When C2 Sr1 Ti2 (I4/mmm) is calculated with hybrid DFT (HSE06), the lowest optical phonon at the zone centre (negative if imaginary) is 26.93 cm⁻¹. When As2 In4 N1 P1 (I-4) is calculated with DFT-PBEsol, the lowest optical phonon at the zone centre (negative if imaginary) is 56.47 cm⁻¹. When Cu1 Li1 Na1 P1 S4 (I-4) is calculated with DFT (r2SCAN), the lowest optical phonon at the zone centre (negative if imaginary) is 73.69 cm⁻¹, the mean electronic relative permittivity is 5.062, the long-wavelength refractive index (mean over directions) is 2.250 and the birefringence (extraordinary less ordinary index) is 0.012. We ran DFT (r2SCAN) on Ca1 F6 Pd1 (Fm-3m) (fixed SrPdF6 cell) and found that its lowest optical phonon at the zone centre (negative if imaginary) is 66.91 cm⁻¹, its mean electronic relative permittivity is 2.157, its long-wavelength refractive index (mean over directions) is 1.469 and its birefringence (extraordinary less ordinary index) is 0.000. When Au2 Ca1 Mg1 (P4/mmm) is calculated with DFT-PBEsol, the lowest optical phonon at the zone centre (negative if imaginary) is 62.59 cm⁻¹. We ran PET-MAD-S 1.6+D3(BJ) (machine-learned potential) on Sn3GeSi6 (R3m) (+3.38% shear strain between [0001] and [11-20]) and found that its lowest optical phonon at the zone centre (negative if imaginary) is 39.63 cm⁻¹. When P1 Si1 Sr1 (P4/nmm) is calculated with DFT-PBEsol, the lowest optical phonon at the zone centre (negative if imaginary) is -89.09 cm⁻¹. When Ca2V2O7 (calcium pyrovanadate) (P-1) (uniaxial strain ε = -1.5% along [010]) is calculated with DFT-PBEsol, the lowest optical phonon at the zone centre (negative if imaginary) is 59.08 cm⁻¹, the mean electronic relative permittivity is 4.107 and the long-wavelength refractive index (mean over directions) is 2.027. When Al2 As1 Bi2 Ga1 (P3m1) is calculated with DFT-PBEsol, the lowest optical phonon at the zone centre (negative if imaginary) is 22.24 cm⁻¹, the mean lattice thermal conductivity at 300 K is 5.270 W/(m K), the lattice thermal conductivity across the c axis at 300 K is 6.247 W/(m K) and the mean lattice thermal conductivity at 300 K with a single isotope of each element is 5.282 W/(m K). When SrAg2GeS2Se2 (C2) is calculated with DFT (r2SCAN), the lowest optical phonon at the zone centre (negative if imaginary) is 43.71 cm⁻¹. We ran hybrid DFT (HSE06) on N2 P1 Tl1 (Fd-3m) (fixed CsPN2 cell) and found that its lowest optical phonon at the zone centre (negative if imaginary) is -127.6 cm⁻¹. We ran DFT-PBEsol on Ga2 Ni1 Rh3 (P-3m1) and found that its lowest optical phonon at the zone centre (negative if imaginary) is 102.4 cm⁻¹. When Al5 As1 P4 (Imm2) (pressure: 8 GPa) is calculated with DFT-PBEsol, the lowest optical phonon at the zone centre (negative if imaginary) is 76.12 cm⁻¹, the mean lattice thermal conductivity at 300 K is 29.28 W/(m K) and the mean lattice thermal conductivity at 300 K with a single isotope of each element is 29.28 W/(m K). We ran DFT (LDA) on B1 Ca1 Cu1 (P-6m2) and found that its lowest optical phonon at the zone centre (negative if imaginary) is 181.2 cm⁻¹. When Ge4 Hf1 Ni4 Ti2 Zr1 (Pm) (under +1.12% shear between [010] and [001]) is calculated with PET-MAD-S 1.6 (machine-learned potential), the lowest optical phonon at the zone centre (negative if imaginary) is 108.6 cm⁻¹. When F6 Mo1 Sr1 (C2/m) is calculated with DFT (r2SCAN) (remark: doubtful: it relaxed to a cell whose proportions differ from the given one's by over 8%), the lowest optical phonon at the zone centre (negative if imaginary) is -1255 cm⁻¹.